Crystal; System; Theory; Remark; Ionization potential (IP) [eV]
BiSbTe3; 2D sheet, +4% uniaxial strain along a shortest lattice vector; PBEsol; -; 5.17
ordered CdSe0.75Te0.25; 2D sheet; HSE06; doubtful; 4.75
ScAlCl6; sheet, +0.75% biaxial strain in its plane; HSE06; -; 9.03
chromium(III) oxychloride (CrOCl); 2D sheet, -1% uniaxial strain in its plane, at right angles to a shortest lattice vector; PBEsol; -; 5.47
CoCrS2Br2; 2D sheet, -1% uniaxial strain along a shortest lattice vector; LDA; -; 5.74
ordered W0.5Mo0.5O3; 2D sheet, -1% biaxial strain in its plane; LDA; doubtful; 8.98
ordered As2S1.5Te1.5; 2D sheet, -3% biaxial strain in its plane; r2SCAN; doubtful; 5.81
tin disulfide (SnS2); 2D sheet, -2.4% biaxial strain in its plane; PBEsol; -; 6.51
Sb2SeS2; 2D sheet, -1.5% biaxial strain in its plane; r2SCAN; -; 5.37
Sb2S3; sheet; LDA; -; 5.62
copper(II) chloride (CuCl2); 2D sheet, +2.4% uniaxial strain in its plane, at right angles to a shortest lattice vector; PBEsol; -; 6.41
ordered NaBr0.5I0.5; 2D sheet; PBEsol; doubtful; 6.24